When Cd3HgSe4 in P3m1 is calculated with DFT-r2SCAN (remark: without LO-TO splitting), the highest phonon wavenumber at q = 0 (without LO–TO splitting) is 192 cm^-1.
We ran M11 on Pb₂MgSSe₂ in Imm2, orthorhombic (+1.5% uniaxial strain along [100]) and found that its calculated direct band gap is 6.006 eV.
We ran DFT-HSE06 on GaAlIn2SbAs3 in Pmm2 and found that its lowest Γ-point phonon frequency excluding acoustic modes (imaginary reported as negative) is 55.87 cm^-1.
We ran PBEsol+DMFT on TiAg in Pmma, orthorhombic (+2.4% biaxial strain in the (010) plane, other dimensions held) and found that its max. long-lived d moment (PM state) is 0.716 Bohr magnetons, its maximum short-time (τ = 0) d-shell moment is 1.814 Bohr magnetons and its quasi-particle mass in units of the bare band mass is 1.665.
When YSc₂InN₄ in Pmmm, orthorhombic is calculated with DFT-PBEsol, the heat of formation is -1.38 eV per atom.
When Mg3ZnO4 in Pm-3m (at 5 GPa) is calculated with DFT (LDA), the V/N is 8.9 Å³/atom.
When PdAu₂Zn₂ in R-3m, rhombohedral (-1% biaxial strain in the (0001) plane) is calculated with DFT-r2SCAN, the lowest Γ-point phonon frequency excluding acoustic modes (imaginary reported as negative) is 95.91 cm^-1.
When AgLiHgSiTe4 in I-4 is calculated with SevenNet-l3i5 (machine-learned potential), the bulk elastic modulus is 30 GPa.
When AlNbO₄ in Cmmm, orthorhombic (+2% biaxial strain in the (100) plane) is calculated with DFT-HSE06, the calculated direct band gap is 3.165 eV, the strain energy is 14.33 meV atom⁻¹ and the average in-plane stress (tensile positive) is 11.25 GPa.
When Ta₂VNi in P4/mmm, tetragonal is calculated with MACE-MPA-0 (machine-learned potential), the G_Hill is 50.33 GPa, the aggregate Young's modulus Y (VRH) is 138.4 GPa, the elastic tensor component C11 is 254.3 GPa, the elastic tensor component C12 is 154.8 GPa, the elastic tensor component C13 is 148.7 GPa and the elastic tensor component C33 is 242.4 GPa.
When Si₃C in R3m, rhombohedral (at 2.5 GPa) is calculated with GFN1-xTB (tight binding), the DOS near EF (about ±0.2 eV) is 0.124 states/eV per atom.
We ran DFT-HSE06 on ZrNbGe₂Sb₂ in P4mm, tetragonal (-3% biaxial strain in the (001) plane, other dimensions held) and found that its lowest Γ-point phonon frequency excluding acoustic modes (imaginary reported as negative) is 116.7 cm^-1.
We ran DFT-HSE06 on Y₂GaC in R-3m, rhombohedral and found that its V/N is 21.5 Å³/atom.
When ZnAlAsSe in R3m, rhombohedral is calculated with BEEF-vdW, the calculated direct band gap is 1.312 eV.
We ran DFT-HSE06 on Hf₃SeS in Cmcm, orthorhombic and found that its V/N is 20.8 Å³/atom.
We ran PBEsol+D3 on BeZn2STeSe in C2 (remark: doubtful: it includes the strain energy of another functional's geometry) and found that its heat of formation is -0.61 eV per atom.